DFT results

With harmonic transition-state theory on RPBE//rev-vdW-DF2, we obtain for the dissociation of adsorbed Rh(CH<sub>2</sub>CHCH<sub>2</sub>)<sub>2</sub> into adsorbed Rh(CH<sub>2</sub>CHCH<sub>2</sub>)(CH<sub>2</sub>CHCH) and H on Rh(111) a base-10 logarithm of the forward reaction rate constant in s⁻¹ at 200 °C of 8.4, a base-10 logarithm of the forward reaction rate constant in s⁻¹ at 300 °C of 9.1, a base-10 logarithm of the forward reaction rate constant in s⁻¹ at 400 °C of 9.6 and a log10 of the backward rate constant in site⁻¹ s⁻¹ at 300 °C and unit coverages of 5.7.

With harmonic transition-state theory on rev-vdW-DF2, we obtain for the ring-opening step cyclo[C(CC)CHCH(O)CHCH]* -> CHCHCH(O)CHCCC* on the Ru(10-11) surface (remark: this method missed its lab check on barriers) a base-10 logarithm of the forward reaction rate constant in s⁻¹ at 200 °C of 2.6, a base-10 logarithm of the forward reaction rate constant in s⁻¹ at 300 °C of 4.6, a base-10 logarithm of the forward reaction rate constant in s⁻¹ at 400 °C of 5.9 and a log10(k<sub>rev</sub>/s⁻¹) at 300 °C of 6.9.